Simulation summary

gaseous InMe(iPr) (name: isopropyl(methyl)indium) was studied in ωB97M-V//ωB97X-D3(BJ), where its change in the cation's energy on relaxing from the neutral's geometry equals -1.01 eV and its change in the anion's energy on relaxing from the neutral's geometry equals -0.33 eV.
Within ωB97M-V//ωB97X-D3(BJ), gaseous AlH2(PH3) (name: dihydrido(phosphine)aluminium) is found to have a change in the cation's energy on relaxing from the neutral's geometry of -0.77 eV and a change in the anion's energy on relaxing from the neutral's geometry of -0.36 eV.
gaseous ZrF(OH) (name: fluoro(hydroxo)zirconium) was studied in ωB97M-V//ωB97X-D3(BJ) (remark: a ground state's spin is unsure; not a one-electron transition, so may not be a spectrum's first strong band), where its change in the cation's energy on relaxing from the neutral's geometry equals -0.19 eV.
Within ωB97M-V//ωB97X-D3(BJ), gaseous La(iPrCp)3 (name: tris(isopropylcyclopentadienyl)lanthanum) is found to have a change in the cation's energy on relaxing from the neutral's geometry (the cation is rearranged) of -0.32 eV.
gaseous SnH3Et (name: ethyltrihydridotin) was studied in ωB97M-V//ωB97X-D3(BJ), where its change in the cation's energy on relaxing from the neutral's geometry (the cation is in loosely held pieces) equals -1.38 eV.
Within ωB97M-V//ωB97X-D3(BJ), gaseous SiMe3(CH2tBu) (name: trimethyl(neopentyl)silane) is found to have a change in the cation's energy on relaxing from the neutral's geometry of -0.95 eV.
gaseous IrBr4 (name: iridium tetrabromide) was studied in ωB97M-V//ωB97X-D3(BJ) (remark: a ground state's spin is unsure; spin-contaminated), where its change in the cation's energy on relaxing from the neutral's geometry equals -0.41 eV and its change in the anion's energy on relaxing from the neutral's geometry equals -0.98 eV.
Within ωB97M-V//ωB97X-D3(BJ), gaseous Nb(OEt)3 (name: triethoxoniobium) is found to have a change in the cation's energy on relaxing from the neutral's geometry of -0.14 eV.
gaseous SiF2(NHtBu) (name: (tert-butylamido)difluorosilicon) was studied in ωB97M-V//ωB97X-D3(BJ), where its change in the cation's energy on relaxing from the neutral's geometry equals -1.32 eV and its change in the anion's energy on relaxing from the neutral's geometry equals -0.86 eV.
Within ωB97M-V//ωB97X-D3(BJ), gaseous Ta(OEt)5 (name: pentaethoxotantalum) is found to have a change in the cation's energy on relaxing from the neutral's geometry of -1.36 eV.
Within ωB97M-V//ωB97X-D3(BJ), gaseous SiH2(nPr) (name: dihydrido(propyl)silicon) is found to have a change in the cation's energy on relaxing from the neutral's geometry of -1.10 eV and a change in the anion's energy on relaxing from the neutral's geometry of -0.51 eV.
Within ωB97M-V//ωB97X-D3(BJ), gaseous InMe3(SMe2) (name: (dimethyl sulfide)trimethylindium) is found to have a change in the cation's energy on relaxing from the neutral's geometry of -1.07 eV.
Within ωB97M-V//ωB97X-D3(BJ), gaseous BF3 (name: boron trifluoride) is found to have a change in the cation's energy on relaxing from the neutral's geometry of -0.26 eV.
Within ωB97M-V//ωB97X-D3(BJ), gaseous CI2 (name: diiodomethylene) is found to have a change in the cation's energy on relaxing from the neutral's geometry of -0.66 eV and a change in the anion's energy on relaxing from the neutral's geometry of -0.30 eV.
gaseous Ta(NtBu)F2 (name: (tert-butylimido)difluorotantalum) was studied in ωB97M-V//ωB97X-D3(BJ), where its change in the cation's energy on relaxing from the neutral's geometry equals -0.47 eV and its change in the anion's energy on relaxing from the neutral's geometry equals -0.03 eV.
Within ωB97M-V//ωB97X-D3(BJ), gaseous Ti(NHMe)4 (name: tetrakis(methylamido)titanium) is found to have a change in the cation's energy on relaxing from the neutral's geometry of -0.79 eV.
gaseous IrOCl4 (name: tetrachlorooxoiridium) was studied in ωB97M-V//ωB97X-D3(BJ) (remark: spin-contaminated; lacks the spin-orbit correction), where its change in the cation's energy on relaxing from the neutral's geometry (the cation is rearranged) equals -0.58 eV.
gaseous FeCpH(CO)2 (name: dicarbonyl(cyclopentadienyl)hydridoiron) was studied in ωB97M-V//ωB97X-D3(BJ), where its change in the cation's energy on relaxing from the neutral's geometry equals -0.46 eV.
Within ωB97M-V//ωB97X-D3(BJ), gaseous InMeCl (name: chloro(methyl)indium) is found to have a change in the cation's energy on relaxing from the neutral's geometry of -1.10 eV and a change in the anion's energy on relaxing from the neutral's geometry of -0.41 eV.
gaseous FeF(CO)2 (name: dicarbonylfluoroiron) was studied in ωB97M-V//ωB97X-D3(BJ) (remark: a ground state's spin is unsure), where its change in the cation's energy on relaxing from the neutral's geometry equals -0.62 eV.
gaseous SiCl2(PMe3) (name: dichloro(trimethylphosphine)silicon) was studied in ωB97M-V//ωB97X-D3(BJ), where its change in the cation's energy on relaxing from the neutral's geometry equals -0.68 eV.
Within ωB97M-V//ωB97X-D3(BJ), gaseous FeMe (name: methyliron) is found to have a change in the cation's energy on relaxing from the neutral's geometry of -0.01 eV and a change in the anion's energy on relaxing from the neutral's geometry of -0.05 eV.
gaseous IrF3(NH2) (name: amidotrifluoroiridium) was studied in ωB97M-V//ωB97X-D3(BJ) (remark: a ground state's spin is unsure; spin-contaminated), where its change in the cation's energy on relaxing from the neutral's geometry equals -0.15 eV.
Within ωB97M-V//ωB97X-D3(BJ), gaseous WCl(OH) (name: chloro(hydroxo)tungsten) (remark: a ground state's spin is unsure) is found to have a change in the cation's energy on relaxing from the neutral's geometry of -0.07 eV and a change in the anion's energy on relaxing from the neutral's geometry of -0.57 eV.